Calculated properties

formula & symmetry & system & method & remark & result \\
\hline
μ-Ta$_{6}$Fe$_{7}$ & - & - & r2SCAN+DMFT at 600 K with a fixed double counting, paramagnetic & - & paramagnetic DMFT band gap 0.0 eV; largest instantaneous local magnetic moment along one axis from DMFT 1.91 Bohr magnetons; local magnetic moment at long times in dynamical mean-field theory 0.72 Bohr magnetons \\
Ti6TlSb & Amm2 & double counting: fixed, bands: r2scan, kelvin: 600 & r2SCAN+DMFT at 600 K with a fixed double counting, paramagnetic & - & paramagnetic DMFT band gap 0.0 eV; mass renormalisation factor within DMFT 1.28; Sommerfeld coefficient γ per formula unit from DMFT 19.8 mJ/(mol K²); largest long-lived local moment along one axis in paramagnetic DMFT 0.29 Bohr magnetons; largest instantaneous local magnetic moment along one axis from DMFT 1.66 Bohr magnetons \\
orthorhombic Tm$_{6}$Ni$_{2}$Hg & Immm, orthorhombic & - & PBEsol+DMFT at 600 K with a fixed double counting, paramagnetic & 4f levels left out; 4f moments left out & paramagnetic DMFT band gap 0.0 eV; mass renormalisation factor within DMFT 1.03; Sommerfeld coefficient γ per formula unit from DMFT 20.0 mJ/(mol K²); largest instantaneous local magnetic moment along one axis from DMFT 1.01 Bohr magnetons; largest long-lived local moment along one axis in paramagnetic DMFT 0.03 Bohr magnetons \\
cubic Gd$_{4}$CoCd & F$\bar{4}$3m, cubic & - & r2SCAN+DMFT at 600 K with a fixed double counting, paramagnetic & - & paramagnetic DMFT band gap 0.0 eV; mass renormalisation factor within DMFT 1.03; Sommerfeld coefficient γ per formula unit from DMFT 9.5 mJ/(mol K²); largest instantaneous local magnetic moment along one axis from DMFT 1.39 Bohr magnetons; largest long-lived local moment along one axis in paramagnetic DMFT 0.00 Bohr magnetons \\
Ni2Rh & I4/mmm & double counting: fixed, kelvin: 600 & r2SCAN+DMFT at 600 K with a fixed double counting, paramagnetic & - & paramagnetic DMFT band gap 0.0 eV \\
monoclinic NiV$_{2}$S$_{4}$ & C2/m, monoclinic & - & PBEsol+DMFT at 600 K with a fixed double counting, paramagnetic & - & paramagnetic DMFT band gap 0.0 eV; mass renormalisation factor within DMFT 2.20; Sommerfeld coefficient γ per formula unit from DMFT 43.0 mJ/(mol K²); largest instantaneous local magnetic moment along one axis from DMFT 2.08 Bohr magnetons; largest long-lived local moment along one axis in paramagnetic DMFT 1.00 Bohr magnetons \\
orthorhombic GdCo$_{2}$B$_{6}$ & Immm, orthorhombic & - & r2SCAN+DMFT at 600 K with a fixed double counting, paramagnetic & - & paramagnetic DMFT band gap 0.0 eV; mass renormalisation factor within DMFT 1.20; Sommerfeld coefficient γ per formula unit from DMFT 6.7 mJ/(mol K²); largest instantaneous local magnetic moment along one axis from DMFT 1.39 Bohr magnetons; largest long-lived local moment along one axis in paramagnetic DMFT 0.10 Bohr magnetons \\
orthorhombic Hf$_{2}$Co$_{7}$ & Fmmm, orthorhombic & - & PBEsol+DMFT at 600 K with a fixed double counting, paramagnetic & - & paramagnetic DMFT band gap 0.0 eV; mass renormalisation factor within DMFT 1.82; Sommerfeld coefficient γ per formula unit from DMFT 95.2 mJ/(mol K²); largest instantaneous local magnetic moment along one axis from DMFT 1.53 Bohr magnetons; largest long-lived local moment along one axis in paramagnetic DMFT 0.60 Bohr magnetons \\